Simulation summary

MgCu2SiS4 (space group Pmn21), +0.75% biaxial strain in the (100) plane by DFT-HSE06 => theoretical E_gap 3.07 eV; vs observed: unstrained MgCu2SiS4 (orthorhombic, Pmn21): band gap = 3.2 eV
NOClF₄ (space group I4cm, tetragonal), at 1 GPa by r2SCAN+D3(BJ) => theoretical E_gap 2.36 eV
Ga₃AlLi₄O₈ (space group P1, triclinic) by DFT-r2SCAN => theoretical E_gap 4.36 eV
Cr₂CN (space group Ama2, orthorhombic) by DFT-r2SCAN => theoretical E_gap 0.00 eV
PtPdSi₂ (space group P4mm, tetragonal) by revTPSS => theoretical E_gap 0.00 eV
HfBi₂SrO₆ (space group R3, rhombohedral) by DFT-HSE06 => theoretical E_gap 4.27 eV
WCuRbO₄ (space group I4̄, tetragonal), +1.5% biaxial strain in the (001) plane by DFT-HSE06 => theoretical E_gap 3.11 eV
PbRhSc₃Y₃Si (space group P6̄, hexagonal), -2.4% biaxial strain in the (0001) plane by DFT-r2SCAN => theoretical E_gap 0.00 eV